Computed values

1. Ti3CoPd2 (P4/mmm), (101) surface, 10.8 Å film: SOGGA electron work function 3.79 eV
2. BiFeAl2O6 (R3, rhombohedral), neutral vacant O site (3-fold site), 40 atoms per supercell, pure elements as reference: r2SCAN (remark: not the ground state; doubtful: a label or description may not fit the structure that was computed) defect formation energy 3.70 eV
3. V2GaC (P63/mmc): LDA mean density of states in a window of roughly ±0.4 eV centred on E_F 0.582 states/eV per atom
4. (110) ordered Hg0.5Zn0.5S0.5Se0.5 surface (P2221, orthorhombic), slab thickness = 16.3 Å: HISS computed E_g 2.11 eV
5. (010) BaSrZnP2 surface (Cmc21, orthorhombic), slab thickness = 8.3 Å: vdW-DF3-opt2 E_vac − E_VBM 2.61 eV
6. D024 TiPd3 (P63/mmc, hexagonal), Mn dopant on a Pd site (site 2 of 2), sublattice concentration 1/36: PBEsol substitutional energy 1.25 eV
7. Ge2Bi2Te5 (R3m, rhombohedral), Zn dopant on a Bi site (site 2 of 2), sublattice concentration 1/8: optPBE-vdW computed largest energy gap near the Fermi level 0.513 eV, computed energy separation between the highest filled and lowest empty states 0.000 eV
8. MnAu2Zn (Fm-3m), (110) surface, 8.9 Å film: PBEsol net magnetization 1.04 μ_B/atom
9. Ag2GeTe3 (Cc, monoclinic): PBEsol lowest zone-centre optic mode frequency (negative when imaginary) 22.07 cm^-1
10. HfZrIrW3 (R3m, rhombohedral): optB88-vdW atomic volume 18.0 Å³/atom
11. Mo4CoGaS8 (F-43m): PBEsol+DMFT maximum long-time d-shell magnetic moment in the paramagnetic phase 1.311 μB, largest instantaneous d-electron local moment 1.721 μB
12. ordered Hf0.5Zr0.5SSe (C2/m, monoclinic), sheet, 3 ML: r2SCAN+rVV10 cleavage energy 0.31 J m⁻²
13. HgIn4As4Se (R3m, rhombohedral): r2SCAN atomic volume 28.7 Å³/atom
14. HfNbTi3C5 (I4mm, tetragonal): PBEsol mean density of states in a window of roughly ±0.2 eV centred on E_F 0.231 states/eV per atom, G_VRH 197.9 GPa, Young's modulus (Voigt–Reuss–Hill average) 477.4 GPa, C11 529.8 GPa, C12 163.2 GPa, C13 118.5 GPa
15. HfTe (P-6m2, hexagonal), neutral Hf self-interstitial, cell size N_atoms = 36: r2SCAN maximum host-atom displacement 0.435 Å
16. CoPd2PtSe6 (R-3, rhombohedral): HSE06 Debye temperature derived from elastic moduli 215.0 K
17. WSO2 (P4/mmm): PBEsol G_VRH 92.64 GPa, Young's modulus (Voigt–Reuss–Hill average) 237.4 GPa, ν_H 0.281, longitudinal sound velocity v_l (polycrystalline) 7.082 km s⁻¹, polycrystalline transverse sound velocity 3.908 km s⁻¹, Debye temperature derived from elastic moduli 504.6 K
18. CoMg4Zn4 (P-6, hexagonal): PET-OMat-S (machine-learned potential) atomic volume 17.1 Å³/atom
19. Ru2RhAl3 (P-3m1, trigonal), neutral vacant Rh site, 36 atoms per supercell, pure elements as reference: PBEsol defect formation energy 2.74 eV
20. ordered Al0.625In0.125Ga0.25Te0.25Se0.75 (Pm, monoclinic): PET-MAD-S 1.6+D3(BJ) (machine-learned potential) atomic volume 26.5 Å³/atom
21. CaIn2TiO6 (R3, rhombohedral), neutral Ca self-interstitial, 40 atoms per supercell, pure elements as reference: WC (remark: doubtful: it includes the strain energy of another functional's geometry) defect formation energy 0.67 eV
22. Fe5Ni6Si (C2/m), neutral Ni vacancy (next to 6 Fe, 4 Ni and 2 Si), 24-atom cell, from the pure elements: PET-OMat-S (machine-learned potential) defect formation energy 1.72 eV
23. Sr4Bi2Sb (I-42d, tetragonal), neutral vacant Sb site, cell size N_atoms = 28: PBEsol mean density of states in a window of roughly ±0.4 eV centred on E_F 0.422 states/eV per atom
24. VHf2S6 (P-31m, trigonal): HSE06 largest on-site spin moment 1.072 μB
25. Ti4In5AgAl6 (Fmmm): r2SCAN average bond length from In to its 12 closest atoms 2.938 Å
26. Ba2Zn6Sn3 (P31m, trigonal): HSE12 mean density of states in a window of roughly ±0.4 eV centred on E_F 0.197 states/eV per atom
27. Mn2FeB2 (P4/mbm, tetragonal): HSE06 (remark: doubtful: it includes the strain energy of another functional's geometry) ΔE_f 0.06 eV per atom
28. (100) Rb2K2OBr2 surface (I4/mmm, tetragonal), slab thickness = 10.3 Å: r2SCAN E_surf 0.22 J m⁻²
29. MnCo4Ni4 (I4/mmm), (100) surface, 3.7 Å film: HSE12 (remark: doubtful) net magnetization 1.78 μ_B/atom
30. (100) RuNbO4 surface (P-421m, tetragonal), slab thickness = 9.6 Å: r2SCAN E_surf 1.48 J m⁻²
31. Ta3WC3 (R3m, rhombohedral), neutral vacant Ta site (site 2 of 3), 28 atoms per supercell, pure elements as reference: PBEsol defect formation energy 4.30 eV
32. LaZrPd2, (110) film, thickness t ≈ 7 Å (ordered-cell indices): BLYP computed E_g 0.00 eV